crystal & system & functional & remark & result \\
\hline
elementary step CCCH(O)O* + * → HCOO* + C2* on Ir(100) & - & optB88-vdW//rev-vdW-DF2 & the same calculation in rev-vdW-DF2 missed its lab check & forward activation barrier from the adsorbed reactant 0.32 eV \\
Al(acac)(CH3)2* → Al(acac)(CH3)* + CH3* on Mo(321) & acac: acetylacetonate & RPBE//rev-vdW-DF2 & - & forward activation barrier from the adsorbed reactant 0.09 eV; TS energy vs. gas-phase reactant -1.36 eV \\
reaction Ru(cymene)(chd)* → Ru(chd)* + cymene* on Ru(10-11) & chd: 1,3-cyclohexadiene, cymene: p-cymene & optB88-vdW//rev-vdW-DF2 & the same calculation in rev-vdW-DF2 missed its lab check; the program warned about an electronic state; the path may rise further; only an estimate, as no saddle converged & forward activation barrier from the adsorbed reactant 1.25 eV; TS energy vs. gas-phase reactant -0.69 eV \\
reaction Rh(C2H4)2(Cp)* → Rh(C2H4)(Cp)* + C2H4* on Rh(111) precovered with 7.6 CO per nm² & cell cross-section 1.57 nm^2 & rev-vdW-DF2 & this method missed its lab check on clean surfaces' barriers & forward activation barrier from the adsorbed reactant 2.27 eV; transition-state destabilization relative to the clean surface, both energies referenced to the gas (positive = less stable) -0.06 eV \\
Ru(CO)5* → Ru(CO)4* + CO* step on Al-terminated RuAl(100) already holding 3.1 CH3CH(CH2)CH3* per nm² & cell cross-section 1.61 nm^2 & rev-vdW-DF2 & this method missed its lab check on clean surfaces' barriers & forward activation barrier from the adsorbed reactant 0.88 eV; TS energy vs. gas-phase reactant -0.83 eV; transition-state destabilization relative to the clean surface, both energies referenced to the gas (positive = less stable) 1.07 eV \\
step Ti(CH2)Cl3* → TiCl3* + CH2* on the (131) surface of C54-TiSi2 (a < b < c) with Si/Ti termination & - & rev-vdW-DF2 & this method missed its lab check & forward activation barrier from the adsorbed reactant 0.56 eV \\
surface reaction Ni(CH2CHCH2)2* → Ni(CH2CHCH2)(CH2CHCH)* + H* on the Ni-terminated δ-Ni2Si(100) surface (axes b < a < c) & - & r²SCAN+rVV10//rev-vdW-DF2 & the same calculation in rev-vdW-DF2 missed its lab check & forward activation barrier from the adsorbed reactant 0.75 eV \\
reaction acac* → CH3C(O)CHC(CH2)O* + H* on Al/Cu-terminated η2-CuAl(001) (axes b < c < a) & acac: acetylacetonate & r²SCAN+rVV10//rev-vdW-DF2 & the same calculation in rev-vdW-DF2 missed its lab check & forward activation barrier from the adsorbed reactant 0.93 eV \\